DFT results

Cs3AcNb2O8 (P-3m1) by r2SCAN + spin-orbit coupling -> valence-band spin splitting 0.00 meV, linear spin-splitting coefficient for holes 0.00 eV Å, magnitude of the conduction-band spin splitting 0.00 meV, CB spin-splitting coefficient α 0.00 eV Å
Rb2LiAg3F12 (R-3) by r2SCAN + spin-orbit coupling -> valence-band spin splitting 0.00 meV, linear spin-splitting coefficient for holes 0.00 eV Å, magnitude of the conduction-band spin splitting 0.00 meV, CB spin-splitting coefficient α 0.00 eV Å
rock-salt AgBr (Fm-3m) by r2SCAN + spin-orbit coupling -> valence-band spin splitting 0.00 meV, linear spin-splitting coefficient for holes 0.00 eV Å, magnitude of the conduction-band spin splitting 0.00 meV, CB spin-splitting coefficient α 0.00 eV Å
AgAsO3 (R-3) by r2SCAN + spin-orbit coupling -> valence-band spin splitting 0.00 meV, linear spin-splitting coefficient for holes 0.00 eV Å, magnitude of the conduction-band spin splitting 0.00 meV, CB spin-splitting coefficient α 0.00 eV Å
Pb2HgO2(SO4) (C2) by r2SCAN + spin-orbit coupling -> valence-band spin splitting 4 meV, linear spin-splitting coefficient for holes 0.09 eV Å, magnitude of the conduction-band spin splitting 24 meV, CB spin-splitting coefficient α 0.31 eV Å
W3Te4Se2 (P3m1) by r2SCAN + spin-orbit coupling -> valence-band spin splitting 14 meV, magnitude of the conduction-band spin splitting 18 meV
monoclinic Li3GaF6 by r2SCAN + spin-orbit coupling -> valence-band spin splitting 0.00 meV, linear spin-splitting coefficient for holes 0.00 eV Å, magnitude of the conduction-band spin splitting 0.00 meV, CB spin-splitting coefficient α 0.00 eV Å
CuNbO3 (C2/m) by r2SCAN + spin-orbit coupling -> valence-band spin splitting 0.00 meV, linear spin-splitting coefficient for holes 0.00 eV Å, magnitude of the conduction-band spin splitting 0.00 meV, CB spin-splitting coefficient α 0.00 eV Å
ScGe2TaO8 (I-4m2) by r2SCAN + spin-orbit coupling -> valence-band spin splitting 0.00 meV, magnitude of the conduction-band spin splitting 20 meV, CB spin-splitting coefficient α 0.24 eV Å
KLiZnS2 (I-4m2) by r2SCAN + spin-orbit coupling -> valence-band spin splitting 4 meV, magnitude of the conduction-band spin splitting 0.00 meV
CsRbTl2F4 (P2/m) by r2SCAN + spin-orbit coupling -> valence-band spin splitting 0.00 meV, linear spin-splitting coefficient for holes 0.00 eV Å, magnitude of the conduction-band spin splitting 0.00 meV, CB spin-splitting coefficient α 0.00 eV Å
Ag6Ge2O7 (P21) by r2SCAN + spin-orbit coupling -> valence-band spin splitting 8 meV, magnitude of the conduction-band spin splitting 0.00 meV